{"formula": "Cu3 Ni1 Pt2(100) slab", "sg": "No. 12", "case": "t_film = 3.9 Å", "xc": "r2SCAN meta-GGA", "work function [eV]": 4.98}
{"formula": "PtPd2Te6", "sg": "R-3", "case": "(10-10) surface, 8.1 Å film", "xc": "HSE06 hybrid DFT", "work function [eV]": 4.89}
{"formula": "Hf2 Te6 Ti1", "case": "neutral missing Te atom (next to 3 Hf) in a sheet, 27-atom simulation cell", "xc": "rev-vdW-DF2", "work function [eV]": 4.66}
{"formula": "Ba1 Pt1 Sr1 Zn1(112̄0) slab", "sg": "No. 160", "case": "t_film = 8.9 Å", "xc": "DFT-LDA", "work function [eV]": 2.92}
{"formula": "NbSn3S8", "case": "sheet", "xc": "vdW-DF-cx", "work function [eV]": 5.83}
{"formula": "C3 Nb1 Si2(100) slab", "sg": "No. 44", "case": "t_film = 9.4 Å", "xc": "DFT (PBEsol)", "work function [eV]": 4.08}
{"formula": "Co2 Pt1 Te6(101̄0) slab", "sg": "No. 162", "case": "t_film = 11.6 Å", "xc": "BEEF-vdW", "work function [eV]": 5.05}
{"formula": "Cu3 Sb1 Te4(100) slab", "sg": "No. 121", "case": "t_film = 12.1 Å", "xc": "r2SCAN meta-GGA", "work function [eV]": 5.03}